With GFN1-xTB (tight binding), we obtain for SiC (No. 156) (+0.75% shear strain between [11-20] and [0001]) (remark: doubtful) an electron effective mass of 0.60 m_e. Experiment gives unstrained SiC (6H, P63mc) an electron mass of 0.69 m_e.
With r2SCAN+D3(BJ), we obtain for WSSe (No. 187) (+0.5% biaxial strain in the (0001) plane) a hole mass (harmonic mean over directions) of 0.692 m_e, an energy relative to the unstrained cell of 0.779 meV/atom and a mean in-plane stress, positive in tension of 1.361 GPa.
Calculations on Ru2Co3PtAl2 (No. 47) with PBEsol+DMFT yield a largest lasting moment of a d shell in the paramagnet of 0.466 μB, a largest instantaneous moment of a d shell of 1.540 μB and a mass enhancement of the quasiparticles of 1.558.
With HSE06, we obtain for Cd2Al3GaSe8 (No. 5) a density of 4.560 g/cm³, a mean distance to the nearest neighbour of 2.438 Å, a lattice constant a of 8.242 Å, a lattice constant b of 10.80 Å, a lattice constant c of 8.242 Å and a β of the conventional cell of 89.99 °.
Calculations on WAg7 (No. 139) with r2SCAN yield a density of states within about 0.2 eV of the Fermi level of 0.517 states/eV per atom.
With r2SCAN+rVV10, we obtain for TaRuFeAl (No. 216) a formation energy of -0.5 eV/atom.
Calculations on La4Au3Ge (Pmm2) with PET-OMat-S (machine-learned potential) (remark: without LO-TO splitting) yield a highest zone-center phonon of 135 cm-1.
Calculations on AuZn5 (No. 189) with PET-MAD-S 1.6 (machine-learned potential) yield a formation energy of -0.1 eV/atom.